Simulation summary

ordered Zr2Ge0.5Si0.5 [I422], (100) in-plane biaxial strain of -1.5% | MACE-MPA-0 (machine-learned potential) | strain energy 6.185 meV/atom | mean in-plane normal stress in the tension-positive convention -3.399 GPa